{"formula": "Sn4SiS4Se6", "sg": "P3m1", "xc": "r2SCAN+D3(BJ)", "volume per atom [Å³ per atom]": 24}
{"formula": "ScNaAs2O7", "sg": "C2", "case": "+1% biaxial strain in the (001) plane", "xc": "HSE", "volume per atom [Å³ per atom]": 13}
{"formula": "C8H18As2O4", "sg": "C2/m", "case": "at 1 GPa", "xc": "PET-MAD-S 1.6+D3(BJ) (machine-learned potential)", "volume per atom [Å³ per atom]": 10}
{"formula": "CuNiPtFe", "sg": "I-4m2", "xc": "MACE-MPA-0 (machine-learned potential)", "volume per atom [Å³ per atom]": 13}
{"formula": "Ag3Zn", "sg": "Pm-3m", "xc": "HSE", "volume per atom [Å³ per atom]": 17}
{"formula": "NiCu", "sg": "C2", "xc": "WC", "volume per atom [Å³ per atom]": 11}
{"formula": "VMo3S8", "sg": "Pmm2", "xc": "rVV10", "volume per atom [Å³ per atom]": 18}
{"formula": "ZrHf3S4Se4", "sg": "P-3m1", "xc": "rev-vdW-DF2", "volume per atom [Å³ per atom]": 23}